Q: What does r2SCAN ΔSCF give for a Hf atom (bonded to 5 O at 2.05 to 2.48 Å and 1 N at 2.33 Å; 1.8 Å from the defect's centre; 2.4 Å into the amorphous HfO2 from the electrode's outer plane) at an O vacancy (2.0 Å into the amorphous HfO2 from the electrode's outer plane) in a stack of amorphous HfO2 sandwiched between TiN(001) electrodes (remark: atoms' shifts narrowly missed their lab check; one small model of the interface; the stack has a lower, rebuilt form; without the defect, a final state screened by an electron from the metal, up to 1 eV under the poorly screened one; the frozen core made Hf's shifts 21% too large in test molecules)?
A: The Hf 4f core-level shift relative to the same atom in the defect-free structure is -0.86 eV.

Task: estimate the HSE06 ΔSCF on r2SCAN geometries result for Ir on Hf's site in monoclinic HfO2 (space group P21/c) (charge -3, atom: Hf with 7 O at 2.06 to 2.32 Å and 1 Ir at 2.66 Å, 2.7 Å from the defect) (remark: such values missed their lab check, which had only other elements; the frozen core may make Hf's shifts 10 to 20% too large).
Answer: Hf 4f core-level shift (CLS) referenced to the ideal bulk crystal -1.10 eV

Q: What does HSE06 ΔSCF give for a Hf atom (bonded to 7 O at 2.03 to 2.40 Å; 0.6 Å into the amorphous HfO2 from the interface) in a stack of a-HfO2/a-Al2O3 stack (remark: atoms' shifts narrowly missed their lab check; one small model of the interface; the frozen core made Hf's shifts 21% too large in test molecules)?
A: The Hf 4f XPS peak shift towards higher binding energy from the average position inside the amorphous HfO2 is 0.16 eV.

Task: estimate the HSE06 ΔSCF on r2SCAN geometries result for an Au-on-Hf substitution in ordered Hf0.5Zr0.5O2 (space group Pc) (polar orthorhombic phase, Hf and Zr in alternate (001) planes, charge -1, atom: Hf with 8 O at 2.03 to 2.48 Å, 4.8 Å from the defect) (remark: such values missed their lab check, which had only other elements; the frozen core may make Hf's shifts 10 to 20% too large).
Answer: Hf 4f core-level shift (CLS) referenced to the ideal bulk crystal -0.14 eV

Task: estimate the PBEsol ΔSCF on HSE06 geometries result for a Hf atom (bonded to 5 O at 2.04 to 2.21 Å and 1 Si at 2.93 Å; 1.9 Å from the defect's centre; 2.5 Å into the amorphous HfO2 from the interface) at an O vacancy (charge 0; 0.9 Å into the amorphous HfO2 from the interface) in a stack of HfO2 on Si(001) (remark: atoms' shifts narrowly missed their lab check; one small model of the interface; without the defect, a final state kept from drawing electrons into an empty level; the frozen core made Hf's shifts 21% too large in test molecules).
Answer: Hf 4f core-level shift relative to the same atom in the defect-free structure -0.14 eV, initial-state contribution to the Hf 4f core-level shift relative to the same atom without the defect 0.31 eV and final-state relaxation contribution to the Hf 4f BE shift vs. the same atom with no defect -0.45 eV

Task: estimate the HSE06 ΔSCF on r2SCAN geometries result for a complex of a vacant O site and a N-on-O substitution in zircon-type HfSiO4 (charge -1, atom: Hf with 1 N at 2.11 Å and 6 O at 2.14 to 2.29 Å, 2.1 Å from the defect) (remark: such values missed their lab check, which had only other elements; the frozen core may make Hf's shifts 10 to 20% too large).
Answer: Hf 4f core-level shift (CLS) referenced to the ideal bulk crystal -0.98 eV

Task: estimate the r2SCAN ΔSCF on HSE06 geometries result for a Hf atom (bonded to 8 O at 2.10 to 2.38 Å; 5.0 Å into the amorphous HfO2 from the interface) in a stack of (001)Ge/HfO2 structure (remark: atoms' shifts narrowly missed their lab check; one small model of the interface; the frozen core made Hf's shifts 21% too large in test molecules).
Answer: Hf 4f XPS peak shift towards higher binding energy from the average position inside the amorphous HfO2 0.36 eV

Task: estimate the r2SCAN ΔSCF on HSE06 geometries result for a Hf atom (bonded to 7 O at 1.94 to 2.53 Å and 1 H at 2.01 Å; bonded to the added H; 1.5 Å into the orthorhombic Hf0.5Zr0.5O2 from the interface) at interstitial H (charge -1; 3.4 Å into the orthorhombic Hf0.5Zr0.5O2 from the interface) in a stack of orthorhombic-phase (100) Hf0.5Zr0.5O2 on top of a-SiO2 (remark: atoms' shifts narrowly missed their lab check; one small model of the interface; the alloy is an ordered stand-in; the frozen core made Hf's shifts 21% too large in test molecules).
Answer: core-level Hf 4f binding-energy shift (relative to the mean line inside the orthorhombic Hf0.5Zr0.5O2 without the defect) -0.51 eV